Computed values

Q: What does r2SCAN give for ScTi2B2N2 (R-3m)?
A: The bulk modulus is 256 GPa.